Within rev-vdW-DF2, the band of the Si-O stretch of OH bonded to Si (mixed with the bend of OH bonded to Si; motion of the slab's own bonds; the highest in wavenumber of 3 such; one mode per cell) at the reacting site after the step O-H* + SiMe3Cl → O-SiMe3* + HCl on amorphous SiO2 surface carrying 4.1 × 10¹⁴ OH/cm² (1.5 nm² per periodic cell) (remark: such values missed their lab check in r2SCAN+rVV10; one small patch, and a learned potential made the glass; the product may have lower forms) is found to have a harm. freq. of 1041 cm-1.